Calculated properties

## Ca₃AgAu₂ (P4/mmm)
r2SCAN meta-GGA results
remark: metallic, and in good metals electrons carry most of the heat
B/G ratio: 2.57
compressional wave velocity: 3.24 km s⁻¹
transverse sound velocity: 1.64 km s⁻¹
average sound speed v_avg: 1.84 km s⁻¹
Debye temp.: 190 K
minimum phonon thermal conductivity: 0.44 W/mK

## ScTi₂Pd₂In₃ (Amm2)
r2SCAN meta-GGA results
shear modulus: 48.2 GPa
E-modulus: 126 GPa
Poisson's ratio ν: 0.31
ρ_calc: 7.71 g/cm^3
bulk modulus −V(∂P/∂V): 107 GPa
universal anisotropy index A^U: 0.12

## ordered Rb₀.₅K₀.₅Cl (R-3m)
r2SCAN+rVV10 results
in-plane (ab) hole effective mass: 3.6 m_e
hole effective mass along the c axis: 3.8 m_e

## La₅Sn₂ (C2/c), Mössbauer signal from 119Sn nuclei
r2SCAN meta-GGA results
tin isomer shift referenced to SnO₂ or CaSnO₃: 1.88 mm/s
Sn quadrupole splitting: 0.53 mm/s
main component Vzz of the EFG tensor at Sn: 5.53 ×10²¹ V/m²
EFG asymmetry parameter η at the Sn site: 0.98

## Na₂TeO₄ (Pbcn)
r2SCAN meta-GGA results
elastic constant C11: 102 GPa
elastic constant C12: 46.1 GPa
elastic constant C13: 23.7 GPa
elastic constant C22: 117 GPa
elastic constant C23: 62.9 GPa
elastic constant C33: 194 GPa

## Ba2Rh12Si7 (P-6)
r2SCAN meta-GGA results
electronic DOS at the Fermi energy: 0.51 per eV per atom

## Pb₂CeFeO₆ (R3)
r2SCAN+U results
average electron effective mass: 4.30 m_e

## Na₃TlCl₆ (C2)
r2SCAN+rVV10 results
mean Bader effective charge QB of Na: 0.88 e
mean Bader effective charge QB of Tl: 1.39 e
mean Bader effective charge QB of Cl: -0.67 e

## ScTiAg (P4/nmm)
r2SCAN meta-GGA results
plasma energy: 2.61 eV
RMS Fermi velocity: 2.56 ×10⁵ m/s
product of resistivity and mean free path: 20.7 ×10⁻¹⁶ Ω m²
min. plasma freq.: 2.57 eV
Drude plasma energy (maximum over directions): 2.62 eV
product of bulk resistivity and mean free path (ρ0λ) along the optimal axis: 19.4 ×10⁻¹⁶ Ω m²

## Bi₃PoCl₇ (P3m1)
r2SCAN+rVV10 results
ab-plane effective electron mass: 0.38 m_e
electron mass parallel to the c-axis: 2.6 m_e

## RbSr₂IO₆ (R-3)
r2SCAN + spin-orbit coupling results
magnitude of the valence-band spin splitting: 0.00 meV
spin-splitting parameter α of the valence band: 0.00 eV Å
CB spin splitting: 0.00 meV
coefficient α of the linear-in-k spin splitting in the conduction band: 0.00 eV Å

## TiOF (Pmmn)
HSE06 hybrid DFT results
calculated smallest direct gap: 2.39 eV

## Ca2IrCuAl4 (Amm2)
r2SCAN meta-GGA results
N(EF) with SOC: 0.39 per eV per atom
binding energy per atom relative to free atoms (SOC included): 4.17 eV/atom

## Pd2PtSb (F-43m)
r2SCAN meta-GGA results
N(EF) with SOC: 0.51 per eV per atom

## ordered AgGe₀.₅Si₀.₅Se₂ (Pmn2₁)
r2SCAN+rVV10 results
mean Bader effective charge QB of Ag: 0.35 e
mean Bader effective charge QB of Ge: 0.75 e
mean Bader effective charge QB of Si: 2.15 e
mean Bader effective charge QB of Se: -0.90 e

## Sr₂Au₆Zn₃ (R-3c)
r2SCAN meta-GGA results
interband ε2 averaged over 800–2500 nm: 35

## La₂RuSi (R3m)
HSE06 hybrid DFT results
calculated Eg: 0.00 eV

## Fe2IrZn (P4/mmm)
r2SCAN meta-GGA results
dNN(Fe–Fe): 2.59 angstrom
Ir–Zn nearest-neighbor distance: 2.59 angstrom

## Ni₂NbGa (P6₃/mmc)
r2SCAN meta-GGA results
Ni–Ga nearest-neighbor distance: 2.41 angstrom
Ni–Nb nearest-neighbor distance: 2.59 angstrom

## SrGdAgTe2Se (Cmcm)
r2SCAN+rVV10 results
mean Bader effective charge QB of Ag: 0.06 e
mean Bader effective charge QB of Sr: 1.51 e
mean Bader effective charge QB of Gd: 1.78 e
mean Bader effective charge QB of Te: -1.10 e
mean Bader effective charge QB of Se: -1.14 e

## LiAl₂SbO₆ (R3)
r2SCAN meta-GGA results
in-plane (ab) hole effective mass: 4.1 m_e
hole effective mass along the c axis: 4.2 m_e

## Hf₆VZn₅ (Cmmm)
r2SCAN meta-GGA results
absolute value of the spin moment μS at the V site (SOC included): 1.95 Bohr magnetons

## NaInThBr₆ (P-31c)
r2SCAN+rVV10 results
in-plane (ab) hole effective mass: 0.90 m_e
hole effective mass along the c axis: 0.65 m_e

## CsPa2Br8 (P-1)
r2SCAN+rVV10 results
conduction-band density-of-states effective mass: 8.8 m_e
Nc at 300 K: 6.5e+20 per cm³
gap to the next-higher conduction band in the same spin channel: 0.38 eV
energy distance to the bottom of the conduction band of opposite spin: 0.76 eV
mh*: 29 m_e
hole DOS effective mass: 9.6 m_e

## Ta₅Tc₃ (P4/mmm)
r2SCAN meta-GGA results
L* (CIELAB colour): 81
a* (CIELAB colour): 0.00
colour coordinate b*: 0.00
chroma C*: 0.00

## Sc₃SBr₄Cl₃ (P3m1)
HSE06 hybrid DFT results
calculated Eg: 3.84 eV

## β-In(IO₃)₃
r2SCAN+rVV10 results
B/G ratio: 2.05
compressional wave velocity: 3.54 km s⁻¹
transverse sound velocity: 1.92 km s⁻¹
average sound speed v_avg: 2.14 km s⁻¹
Debye temp.: 260 K
minimum phonon thermal conductivity: 0.68 W/mK

## MgRuAl₁₁ (C2/m)
r2SCAN meta-GGA results
width of the hyperbolic frequency range: 0.00 eV
interband ε2 averaged over 800–2500 nm: 77

## Sc₆SeO₁₂ (R-3)
r2SCAN meta-GGA results
hull distance: 2 meV per atom
atomization energy per atom: 6.40 eV/atom
ρ_calc: 4.32 g/cm^3

## V₂Ni₃Ir₄ (C2/m)
r2SCAN meta-GGA results
3d-projected electron count per V site in the occupied bands: 3.8
occupied V 3d band center relative to the Fermi level: -2.54 eV
3d-projected electron count per Ni site in the occupied bands: 8.8
occupied Ni 3d band center relative to the Fermi level: -2.11 eV
5d-projected electron count per Ir site in the occupied bands: 7.9
occupied Ir 5d band center relative to the Fermi level: -3.70 eV

## LaAg₅Se₄ (Immm)
r2SCAN meta-GGA results
absorptive part of the interband relative permittivity at 3 eV: 6.9
absorptive part of the interband relative permittivity at 5 eV: 6.9

## TiMnCu₄Zn₂ (P4/mmm)
r2SCAN meta-GGA results
3d-projected electron count per Ti site in the occupied bands: 3.2
occupied Ti 3d band center relative to the Fermi level: -1.90 eV
3d-projected electron count per Mn site in the occupied bands: 5.7
occupied Mn 3d band center relative to the Fermi level: -3.13 eV
3d-projected electron count per Cu site in the occupied bands: 9.7
occupied Cu 3d band center relative to the Fermi level: -3.42 eV